Computed values

## MgCrO4 [Cmcm, No. 63]
r2SCAN+rVV10 results
calculated density: 3.29 g/cm^3
formation energy with respect to competing phases: -99 meV/atom
E_coh per atom: 5.13 eV per atom

## Zr4CoAg [P4/mmm, No. 123]
r2SCAN results
calculated density: 7.36 g/cm^3
formation energy with respect to competing phases: 4 meV/atom
E_coh per atom: 5.21 eV per atom
density of states at the Fermi level: 0.50 per eV per atom

## Mn7Si3O14 [P21, No. 4]
r2SCAN results
calculated density: 4.25 g/cm^3
formation energy with respect to competing phases: 54 meV/atom
E_coh per atom: 5.52 eV per atom

## Cr3Rh7 [Amm2]
r2SCAN results
calculated density: 10.78 g/cm^3
formation energy with respect to competing phases: 51 meV/atom
E_coh per atom: 4.96 eV per atom
density of states at the Fermi level: 0.91 per eV per atom